Computed values

Crystal  System  Method  Remark  Adsorbate Ir–N bond length [Å]  Length of the longest C-N bond within the adsorbed species [Å]  Intra-adsorbate C–C bond length [Å]  Length of the longest Ir-C bond within the adsorbed species [Å]  Adsorbate C–O bond length [Å]
Ir(Me-amd)(CO)2 adsorbed on Ir(111) precovered with 6.2 CN per nm²  1.61 nm² cell, Me-amd: N,N'-dimethylacetamidinate  rev-vdW-DF2  the layer rearranges into a higher form than its reference, and a lower one may exist; the search may have missed a lower arrangement of the layer  2.07  1.45  1.48  1.93  1.14